{"compound": "hydroxylated α-cristobalite SiO2(101) (single silanols, 4.9 OH/nm²)", "system": "band of the rock of CH3 bonded to Al (5 modes per cell) at the reacting site after the step O-SiMe3* + Al2Me6 → O-Al2Me5* + SiMe4 (earlier: SiMe3(NMe2) binds at O-H and loses NMe2 as HNMe2), computational cell 1.6 nm² in area", "method": "DFT-PBEsol", "remark": "not checked against measurements; the product may have lower forms; less sure, as it couples to atoms that were held", "infrared band strength per cell for out-of-plane polarisation [km/mol]": 15}